Computed values

crystal & symmetry & case & method & result \\
\hline
Mg3RhGa2 & Immm & - & r2SCAN & imaginary part of the dielectric constant due to interband transitions at 0.5 eV 68; imaginary part of the dielectric constant due to interband transitions at 0.75 eV 34; imaginary part of the dielectric constant due to interband transitions at 1 eV 23; imaginary part of the dielectric constant due to interband transitions at 1.25 eV 22; imaginary part of the dielectric constant due to interband transitions at 1.5 eV 21; imaginary part of the dielectric constant due to interband transitions at 2 eV 9.8 \\
germanous oxide & Imm2 & - & r2SCAN+rVV10 & O quadrupolar coupling magnitude 5.33 MHz; highest-frequency O NQR line 1.59 MHz \\
Ti-Ir-Cu-Ga compound TiIrCuGa & F-43m & recoil-free γ-ray resonance absorption by iridium-193 & r2SCAN & Ir IS vs. Ir metal 1.04 mm/s; quadrupole splitting ΔEQ of Ir 0.00 mm/s \\
thallium indium titanium bromide (TlIn2TiBr6) & P-1 & - & r2SCAN+U+rVV10 & magnetic moment at the Ti site 0.88 μB \\
C24H30N4O6P2 & P-1 & - & r2SCAN+rVV10 & G 5.6 GPa; Young modulus 15.1 GPa; lateral contraction ratio ν 0.36; theoretical density 1.54 g cm⁻³; modulus of hydrostatic compression 14.8 GPa; A^U 10 \\
hafnium cobalt ruthenium boride (Hf2CoRu5B2) & P4/mbm & - & r2SCAN & average volume per atom 13.0 Å³/atom \\
lanthanum scandium silicide (LaScSi3) & Cmcm & - & r2SCAN & Sc quadrupolar coupling magnitude 8.00 MHz; highest-frequency Sc NQR line 1.67 MHz \\
Pd6Cu2Zn & Fmmm & - & r2SCAN & imaginary part of the dielectric constant due to interband transitions at 3 eV 9.6; imaginary part of the dielectric constant due to interband transitions at 5 eV 6.0 \\
LaNiCu2 & P-1 & - & r2SCAN & absorption cross section per unit volume of a small sphere in water from 400 to 700 nm 16 μm²/μm³; absorption cross section per unit volume of a small sphere in water from 700 to 1350 nm 5.8 μm²/μm³ \\
C8H7ClO2S & P21/c & - & r2SCAN+rVV10 & principal EFG component Vzz at the S site -25.2 ×10²¹ V/m²; η of the EFG at S 0.72; S quadrupolar coupling magnitude 42.3 MHz; highest-frequency S NQR line 22.9 MHz; principal EFG component Vzz at the Cl site 34.9 ×10²¹ V/m²; η of the EFG at Cl 0.11 \\
scandium niobium manganese boride (Sc2NbMn5B2) & P4/mbm & - & r2SCAN & average volume per atom 13.2 Å³/atom \\
thallium scandium fluoride (Tl2ScF5) & C2/c & - & r2SCAN & hole effective mass along the b axis 1.4 m0; effective mass of holes in the a direction 1.7 m0; effective mass of holes along c* 25 m0 \\
iron platinum tin oxide (FePtSnO6) & P42nm & - & HSE06 & calculated band gap 0.81 eV \\
CaSnWO6 & P-31c & - & r2SCAN & enthalpy of formation -2.40 eV atom⁻¹ \\
calcium bismuth oxide (CaBi2O4) & Cm & - & r2SCAN shifted to the HSE06 gap + spin-orbit coupling & n(0) 2.35; ion-clamped dielectric constant 5.51; optical constant n at 589 nm 2.54; long-wavelength Δn 0.075; 589 nm birefringence 0.124; photon energy at which the direct absorption coefficient reaches 1 μm⁻¹ 2.56 eV \\
LaNiAlN & P4/nmm & - & r2SCAN & Fermi-level density of states 0.37 per eV per atom \\